First-principles data

We ran r²SCAN on a Zn atom (bonded to 4 O; 3.82 Å from the defect) at an O vacancy (charge +2; the missing O was bonded to 2 In, 1 Ga and 1 Zn; nearest metals Ga at 2.1 Å, In at 2.2 Å, In at 2.7 Å, Zn at 2.9 Å and Ga at 3.1 Å) in reduced-density amorphous InGaZnO₄ (ρ = 4.75 g cm⁻³) (remark: not checked against measurements; a learned potential made the glass; includes a lasting rearrangement of the glass; without the cell's charged background, about 0.2 eV higher per unit of positive charge; with the core hole its sign may differ) and found that its initial-state ΔBE(Zn 1s) vs. the Zn mean in the defect-free film is 0.27 eV and its initial-state Zn 1s core-level binding energy shift relative to the same atom in the defect-free structure is 0.47 eV.
We ran r²SCAN on a Zn atom (bonded to 4 O; 2.50 Å from the defect) at an O vacancy holding one H (charge -1; as H on metal; the missing O was bonded to 1 In and 3 Zn; nearest metals Zn at 1.5 Å, Zn at 2.0 Å, Zn at 2.1 Å, In at 2.1 Å and In at 3.5 Å) in amorphous In-Zn-O with In:Zn = 1:3 (remark: not checked against measurements; a learned potential made the glass; it may ionize in a larger cell; metals trap two of the electrons, and in HSE06 such forms are almost never as stable as charge +1; without the cell's charged background, about 0.2 eV higher per unit of positive charge; with the core hole its sign may differ) and found that its initial-state ΔBE(Zn 1s) vs. the Zn mean in the defect-free film is -0.04 eV and its initial-state Zn 1s core-level binding energy shift relative to the same atom in the defect-free structure is -0.09 eV.
We ran r²SCAN on a Zn atom (bonded to 4 O; 3.35 Å from the defect) at an O vacancy (charge 0; the missing O was bonded to 1 In and 3 Zn; nearest metals Zn at 1.6 Å, Zn at 1.7 Å, In at 2.2 Å, Zn at 2.6 Å and Zn at 3.1 Å) in amorphous In-Zn oxide (In:Zn = 1:5) (remark: not checked against measurements; a learned potential made the glass; with the core hole its sign may differ) and found that its initial-state ΔBE(Zn 1s) vs. the Zn mean in the defect-free film is 0.69 eV and its initial-state Zn 1s core-level binding energy shift relative to the same atom in the defect-free structure is 0.09 eV.
We ran r²SCAN on a Zn atom (bonded to 4 O; 2.91 Å from the defect) at an O vacancy holding one H (charge +1; as H on metal; the missing O was bonded to 1 In and 3 Zn; nearest metals Zn at 1.9 Å, In at 1.9 Å, Zn at 2.1 Å, Zn at 2.6 Å and Zn at 3.3 Å) in amorphous In-Zn-O with In:Zn = 1:1 (remark: not checked against measurements; a learned potential made the glass; without the cell's charged background, about 0.2 eV higher per unit of positive charge; with the core hole its sign may differ) and found that its initial-state ΔBE(Zn 1s) vs. the Zn mean in the defect-free film is 0.18 eV and its initial-state Zn 1s core-level binding energy shift relative to the same atom in the defect-free structure is -0.05 eV.